Simulation summary

## Se5Sn3Te in R3, biaxially strained by -1.5% in the (0001) plane
r2SCAN+rVV10 results
theoretical band gap: 0.5 eV

## CoIn2Sn in P63/mmc
r2SCAN results
mean density of states in a window of roughly ±0.2 eV centred on EF: 0.440 states/eV per atom
spin polarisation of the electronic states near the Fermi level: 5.46 %
maximum local spin moment: 1.343 μ_B

## MnPbY in P63/mmc
PBEsol results
isotropic aggregate VS: 2.123 km/s
Debye characteristic temperature from elastic data: 251.1 K

## MoTa2W4 in R-3m
HSE06 results
heat of formation: -0.1 eV per atom

## AsBe2P3Si2 in C2
HSE06 results
a-axis length: 11.50 angstrom
b-axis length: 5.156 angstrom
cell parameter along the c axis: 5.162 angstrom
calculated density: 2.936 g/cm3
average nearest-neighbor distance: 2.198 angstrom
conventional-cell β: 116.5 deg

## chalcopyrite As2CdGe in I-42d, under uniaxial strain of -1.5% in the [110] direction
HSE06 results
average volume per atom: 25 A^3/atom

## Br4F4K3Rb in Amm2
HSE06 results
bulk modulus B0: 20 GPa

## AlIn3PSb3 in R3m
mBEEF results
average volume per atom: 31 A^3/atom

## AlAsGa2P2 in P3m1
HSE06 results
theoretical band gap: 2.2 eV

## HgZn3Te3S in Cm
HSE06 results
heat of formation: -0.5 eV per atom

## As3ScSe6 in R3m
rVV10 results
theoretical band gap: 0.5 eV

## Li3PS4 in I-42m
PBEsol results
frequency of the lowest Γ-point optical mode (negative values denote imaginary frequencies): 90.68 cm-1
mean electronic dielectric constant ε∞: 4.335
polarization-averaged long-wavelength refractive index: 2.082
ne − no: 0.055